DFT-r2SCAN run on Y7In8VTe16 (R-3m), (0001) surface finished: surface formation energy = 0.16 J m⁻²
DFT-r2SCAN run on Ag16In15SbSe16S16(201) surface (C2) finished: surface formation energy = 0.37 J m⁻²
DFT-r2SCAN run on Ca2Pd5As2(116) surface (P4/mmm) finished: surface formation energy = 0.91 J m⁻²
DFT-r2SCAN run on Zr2AuSb3 (P-4m2), (001) surface finished: surface formation energy = 0.74 J m⁻²
r2SCAN+rVV10 run on Sb3Te2S2 (C2/m), (20-1) surface finished: surface formation energy = 0.26 J m⁻²
DFT-r2SCAN run on Sc2PdGe (Fm-3m), (211) surface finished: surface formation energy = 1.27 J m⁻²
r2SCAN+rVV10 run on Ga8BiAs7(111) surface (F-43m) (remark: may be polar) finished: surface formation energy = 1.02 J m⁻²
r2SCAN+rVV10 run on Y2ReAl3(12-32) surface (R-3m) finished: surface formation energy = 1.80 J m⁻²
r2SCAN+rVV10 run on Hf2CuAs(10-1) surface (P21/m) finished: surface formation energy = 1.71 J m⁻²
r2SCAN+rVV10 run on AgIn4AlSe8(001) surface (P-42m) finished: surface formation energy = 0.30 J m⁻²
DFT-r2SCAN run on Sc2AsSe(10-11) surface (P63/mmc) finished: surface formation energy = 1.05 J m⁻²
DFT-r2SCAN run on Hf3Ni4As4(100) surface (Pm), no spin finished: surface formation energy = 1.30 J m⁻²
DFT-r2SCAN run on φ-Mn3Al10(10-11) surface finished: surface formation energy = 1.47 J m⁻²
DFT-r2SCAN run on Mg8In7RuF40(31-1) surface (C2) (remark: may be polar) finished: surface formation energy = 0.70 J m⁻²
DFT-r2SCAN run on LaNi2Si (Cmcm), (110) surface, no spin finished: surface formation energy = 1.37 J m⁻²
r2SCAN+rVV10 run on ferroelectric perovskite cadmium titanium oxide(111) surface (Pna21) finished: surface formation energy = 1.50 J m⁻²